orthorhombic La-Pd compound LaPd in Pnma; r2SCAN; unscreened free-carrier plasma energy ħω_p 3.17 eV; lowest bare plasma energy over all polarisations 2.73 eV; energy of the lowest plasmon mode 10.72 eV; plasmonic figure of merit −ε′/ε″ at 633 nm 0.06; total solar absorptance of an opaque surface 45 %; visible transmittance T$_{vis}$ at a film thickness of 10 nm 31 %